Compound  System  Functional  Remark  Oxygen-17 quadrupolar coupling C_Q [MHz]
In-Ga-Zn oxide (amorphous, 1:1:2 metal atomic ratio)  O atom (bonded to 1 In and 3 Zn; 2.63 Å from the defect) at an O vacancy holding one H (charge +1; as H on metal; the missing O was bonded to 1 In and 2 Zn; nearest metals Zn at 1.8 Å, In at 2.0 Å, Zn at 2.8 Å, Zn at 2.9 Å and Zn at 3.0 Å)  HSE06 on r2SCAN geometries  such values missed their lab check; a learned potential made the glass; the sign means little, as η is near 1  1.83